Simulation summary

Compound & Symmetry & measured & Functional & Density ρ [g/cm³] & Decomposition energy ΔE$_d$ (compound minus competing phases) [meV/atom] & Energy of cohesion [eV atom⁻¹] \\
\hline
Bi$_6$O$_{12}$Te & #148 & - & r2SCAN+rVV10 & 8.97 & 17 & 4.05 \\
chalcopyrite CuGaTe$_2$ & - & density = 5.95 g/cm³ (chalcopyrite, 298 K), cohesive energy = 3.239 eV per atom (heat of atomization) & r2SCAN+rVV10 & 5.98 & -34 & 3.35 \\